Simulation summary

The reaction SiH2Cl2(g) → SiHCl2* + H* (dissociative adsorption) at two neighbouring top atoms (bare C and bare C) on 4H-SiC(000-1) that is otherwise covered with H (surface cell area 0.98 nm²) was studied in transition-state theory on r2SCAN+rVV10 (remark: this method missed its lab check on barriers; a spin crossing wasn't calculated), where its log10 of the reaction rate per free site in s⁻¹ from the gas at 1 Torr and 1100 °C equals 3.5, its log10 of the reaction rate per free site in s⁻¹ from the gas at 1 Torr and 1350 °C equals 3.5, its log10 of the reaction rate per free site in s⁻¹ from the gas at 1 Torr and 1600 °C equals 3.5 and its common logarithm of the rate constant in s⁻¹ for the adsorbed reactant to cross the barrier at 1100 °C equals 12.5.
The initial uptake of bis(ethylcyclopentadienyl)ruthenium after the inhibitor HCOOH (100 Pa; a full layer wherever it stays) on pristine TiN(100) compared to amorphous Si3N4 bearing NH2 (4.3 nm⁻²) and NH (4.3 nm⁻²) (at 10 Pa precursor) was studied in transition-state theory on rev-vdW-DF2//r2SCAN+rVV10 (no better than guessing on published processes) (remark: this method missed its lab check on sticking probabilities; first steps on ideal surfaces, not a film's selectivity; one patch of a glass that a learned potential made; the slab has a lower form; this approach missed its lab check on selectivity; uptake on TiN(100) may be too low), where its decimal log of the ratio of uptake rates on TiN(100) and on Si3N4 at 150 °C equals -16.1, its decimal log of the ratio of uptake rates on TiN(100) and on Si3N4 at 250 °C equals -12.9 and its decimal log of the ratio of uptake rates on TiN(100) and on Si3N4 at 350 °C equals -10.8.